DFT results

bare NiSi(010), in the setting Pnma, whose b is the shortest axis, surface Ni atom (bonded to 6 Si, and to Ru of the adsorbate; 1.3 Å below the adsorbate-free surface's top heavy atom) beside intact adsorbed RuCp2, coverage 0.89 per nm² by r2SCAN ΔSCF on r2SCAN+rVV10 geometries (remark: its lab check passed, but had no case like this; the thin slab distorts; the surface is metastable, as it has a lower form; partly dissociated, with a bond stretched by over 18%) → E_B(Ni 2p3/2) − E_B(substrate Ni 2p3/2) -0.36 eV, Ni 2p3/2 CLS in the initial-state approximation, relative to the substrate peak -0.26 eV, ΔBE_final(Ni 2p3/2) vs. substrate peak -0.10 eV